First-principles data

AlN(0001) with three NH₂ and one NH₃ per four surface Al atoms, reaction N-H* + Mo(NtBu)2(NMe2)2 → N-Mo(NtBu)(NHtBu)(NMe2)2* (Mo(NtBu)2(NMe2)2 = bis(tert-butylimido)bis(dimethylamido)molybdenum), 1.00 nm² cell
functional: HSE06-D3(BJ)//r²SCAN+rVV10
remark: r2SCAN+rVV10 missed its lab check on barriers; a lower path may exist; crowded by its periodic images; the polar slab has an unscreened field; the saddle may be that of another motion
reaction barrier from the adsorbed state: 2.20 eV
ΔE‡ relative to the separated reactants: 1.18 eV

amorphous oxide with a metal composition of In:Ga:Zn = 1:2:1, O atom (bonded to 1 In, 1 Ga and 1 Zn; 3.19 Å from the defect) at an O vacancy holding one H (charge -1; as H on metal; the missing O was bonded to 2 In and 1 Ga; nearest metals Ga at 1.6 Å, In at 1.9 Å, In at 2.3 Å, In at 3.2 Å and Zn at 3.3 Å)
functional: r²SCAN
remark: not checked against measurements; a learned potential made the glass; metals trap two of the electrons, and in HSE06 such forms are almost never as stable as charge +1; without the cell's charged background, about 0.2 eV higher per unit of positive charge; with the core hole its sign may differ
initial-state chemical shift of the O 1s binding energy from its mean in the defect-free film: -0.63 eV
initial-state O 1s core-level binding energy shift relative to the same atom in the defect-free structure: -0.19 eV

freestanding (001)-oriented HfO₂ thin film 6 cation layers thick, cut from the ferroelectric orthorhombic Pca2_1 phase, polar axis c, 1×2 cell, with 2 × (OH⁻ added on the positive face and H⁺ added on the negative face), doped with 2 Nd for Hf and 1 O vacancy per 52 Å² cell, dopants in the middle layers
functional: r²SCAN+rVV10
remark: not checked against measurements; the doped film is only metastable; sensitive to the arrangement of H; the k-mesh can miss a band edge; 4f levels left out
ionization energy at the positive polar face: 6.58 eV
IE of the P⁻ face: 7.00 eV
E_vac − E_CBM at the positive polar face: 2.35 eV
electron affinity E_vac − EC on the side with negative bound polarization charge: 2.77 eV
calculated energy gap (counting any surface states): 4.2 eV

amorphous oxide with a metal composition of In:Ga:Zn = 2:2:1, In atom (bonded to 5 O; 3.98 Å from the defect) at interstitial H (charge -1; as H on metal; nearest metals Ga at 1.6 Å, In at 2.7 Å, Zn at 2.8 Å, In at 3.1 Å and Ga at 3.5 Å)
functional: HSE06 on r²SCAN geometries
remark: such values missed their lab check, which had only other elements; a learned potential made the glass; usually not the lowest form at this charge; includes a lasting rearrangement of the glass; the sign means little, as η is near 1
C_Q(¹¹⁵In): -159 MHz

a 2-atom Mo cluster on monolayer 1T-SnS2, lowest form found, unreacted with the surface
functional: HSE06+D3(BJ)//r²SCAN+rVV10
remark: the same calculation in r2SCAN+rVV10 missed its lab check; rests on an intact structure that is metastable against reacting with the surface; the flat form isn't level
island binding energy per atom with respect to well-separated adatoms (> 0 if bound): -0.59 eV
single-atom removal energy, referenced to an isolated adatom on the surface: -1.17 eV
Eb = (E_slab + n E_atom − E_cluster/slab)/n: 3.25 eV

the third transition state in the aqueous cleavage of the Si-Si bond of SiH(OH)-Si on an edge of a ten-atom cage cut from silicon and capped with H, as on a (100) face (a cluster model of silicon) by HF2⁻, 3 further explicit waters, etchant at 1 mol/L, associative path; at this point: H transfer
functional: ωB97M-V/SMD//B3LYP-D4
intrinsic atomic orbital (IAO) charge on the Si center: 1.29 e
IAO charge on the leaving Si: -0.21 e

amorphous oxide with a metal composition of In:Ga:Zn = 2:1:2, O atom (neighbours In at 2.08 Å (which has 4 O), In at 2.10 Å (6 O), In at 2.12 Å (6 O); 3.67 Å from the defect) at interstitial H (charge -1; as H on metal; nearest metals In at 1.8 Å, Zn at 1.8 Å, In at 3.0 Å, Zn at 3.1 Å and Zn at 3.2 Å)
functional: HSE06 on r²SCAN geometries
remark: such values missed their lab check; a learned potential made the glass; usually not the lowest form at this charge
C_Q (e²qQ/h) of ¹⁷O: 4.96 MHz
asymmetry ηQ of the quadrupole coupling tensor: 0.46

polar o-ZrO₂ with 6.25% of the cations replaced by Si, (111) film at -1% biaxial strain, one quasi-random Zr30Si2O64 cell, uniform polarization reversal with the polar and spacer layers swapping roles
functional: r²SCAN+rVV10
volume per cation site (TS): 33.64 Å^3
calculated energy gap (at the transition state): 4.6 eV

unsupported (111) thin film of brookite-phase TiO₂ with 5 cation layers, indexed on a 9.2 × 5.4 × 5.1 Å cell, bare
functional: one-shot HSE06 on r²SCAN+rVV10 orbitals and geometries
remark: not checked against measurements; one-shot gaps come out too wide in this compound; the k-mesh can miss a band edge
average bulk-based EA of the two surfaces: 4.08 eV

loss of CO from gas-phase RuF(CO)₂⁺ to form RuF(CO)⁺
functional: ωB97M-V//ωB97X-D3(BJ)
remark: not checked against measurements; unsure, as CCSD(T) disagrees; a ground state's spin is unsure
dissociation energy D_0: 1.67 eV

single gas-phase pair of neutral N and Hg atoms, lowest electronic state found, relative to the separate atoms
functional: scalar-relativistic ωB97M-V
remark: not checked against measurements
E_int at R = 1.1 Å: 38.47 eV
E_int at R = 1.2 Å: 23.83 eV
E_int at R = 1.3 Å: 14.70 eV
E_int at R = 1.4 Å: 9.036 eV
E_int at R = 1.5 Å: 5.582 eV
E_int at R = 1.6 Å: 3.525 eV

electron-impact cracking of Ir(SiH₃)(CO)₂ gas to Ir(CO)₂⁺ + SiH₃ + 2e⁻
functional: PBE0-D3(BJ)//ωB97X-D3(BJ)
remark: not checked against measurements; a ground state's spin is unsure
0 K thermochemical threshold energy: 11.26 eV

clean (110) surface of tungsten, inhibitor layer of pyrrole (bound by pyrrole → C4H4N* + ½ H2), 1.48 nm² cell
functional: r²SCAN+rVV10
remark: this method missed its lab check on layers' densities and losses; the full layer is unfavourable at 200 °C and 100 Pa
full-layer coverage, until sites run out or further molecules gain over 2.0 eV less than the first: 4.7 molecules per nm²

initially bare a-InGaZnO₄ with 1.7 HCl adsorbed per nm², 1.16 nm² cell
functional: rev-vdW-DF2//r²SCAN+rVV10
remark: a rebuilt layer, which a real surface needn't reach; one patch of a glass that a learned potential made
vacuum level shift relative to the unmodified surface, referenced to the electrostatic potential deep in the slab: 0.20 eV

Mo-site Os in free-standing 2H-MoTe₂ single layer
functional: HSE06
remark: such sites, shapes and spins missed their lab check
Os–Te bond length to the nearest neighbor (q = 0): 2.59 Å
Bader charge of the Os atom in charge state 0: -0.30 e
Os–Te bond length to the nearest neighbor (q = -1): 2.59 Å
Bader charge of the Os atom in charge state -1: -0.29 e

Cd-doped wurtzite ZnO with Cd on 25% of cation sites, stress-free, one quasi-random Zn36Cd12O48 cell
functional: r²SCAN+rVV10
remark: this method missed its lab check
ion-clamped dielectric constant perpendicular to c: 5.05
ε∞,∥: 5.06

gas-phase dissociative electron attachment e⁻ + GaH2(NEtMe) → GaH2 + NEtMe⁻
functional: B2GP-PLYP-D3(BJ)//ωB97X-D3(BJ)
remark: not checked against measurements
0 K thermochemical threshold energy: 2.92 eV

amorphous Al₂O₃ with 7.2 F atoms/nm², surface Al atom (bonded to F and 4 O, and to Br of the adsorbate; 1.8 Å below the adsorbate-free surface's top heavy atom) beside intact adsorbed HBr, coverage 0.90 per nm²
functional: r²SCAN on r²SCAN+rVV10 geometries
remark: one small patch, and a learned potential made the glass; the surface is metastable, as it has a lower form; a bond of the surface opens
ground-state QTAIM charge of Al: 2.51 e
q_Bader(Al) with the core hole (hole charge included): 2.86 e

the gas-phase ion-pair formation e⁻ + BH2(vinyl) → BH2⁺ + C2H3⁻ + e⁻
functional: ωB97M-V//ωB97X-D3(BJ)
remark: not checked against measurements
0 K thermochemical threshold energy: 12.52 eV

single gas-phase pair of neutral Cl and As atoms, lowest electronic state found, relative to the separate atoms
functional: scalar-relativistic ωB97M-V
remark: not checked against measurements
E_int at R = 0.5 Å: 1107.0 eV
E_int at R = 0.6 Å: 605.2 eV
E_int at R = 0.7 Å: 354.7 eV
E_int at R = 0.8 Å: 222.8 eV
E_int at R = 0.9 Å: 146.0 eV
E_int at R = 1 Å: 96.76 eV

zinc-blende indium monophosphide, Au atom occupying an In lattice site (AuIn)
functional: DD-RSH-CAM
remark: may be too deep
zero-phonon line for hole capture in charge state -2: 0.92 eV
reorganisation energy λ for hole capture by a centre of charge -2: 0.13 eV
average phonon energy ⟨ħω⟩ for hole trapping at a defect of charge -2: 24 meV
lower limit on the Huang–Rhys factor for hole capture by a center of charge -2: 5.5
classical barrier height Eb for nonradiative h⁺ capture at q = -2: 1.17 eV
emission peak energy for radiative hole capture in charge state -2: 0.79 eV

single gas-phase pair of neutral Ni and Ba atoms, lowest electronic state found, classical scattering by the repulsive part of the potential, by centre-of-mass energy
functional: scalar-relativistic PBE0
remark: not checked against measurements
momentum-transfer cross section at 100 eV: 4.17 Å²
momentum-transfer cross section at 300 eV: 2.73 Å²
momentum-transfer cross section at 1000 eV: 1.56 Å²
momentum-transfer cross section at 3000 eV: 0.830 Å²

interstitial H at the Σ5 (310)[001] symmetric tilt grain boundary in RuAl with the CsCl structure, one solute atom per 0.84 nm²
functional: GGA-PBEsol
remark: not checked against measurements
lowest segregation energy relative to an interstitial site in bulk RuAl (negative = favored): -0.49 eV

orthorhombic Hf0.5Zr0.5O2 between TiN(111) electrodes with 5.6 more O per nm², Ti atom (bonded to 3 N at 2.07 to 2.10 Å and 2 O at 2.15 to 2.37 Å; 2.1 Å from the defect's centre; in the electrode's outer plane that the polarization points away from) at an O vacancy (1.3 Å outside the electrode's outer plane that the polarization points away from) in a stack
functional: r²SCAN ΔSCF
remark: atoms' shifts narrowly missed their lab check; one small model of the interface; the oxide has a head-to-head domain wall
change in the same atom's Ti 2p binding energy on introducing the defect: -0.24 eV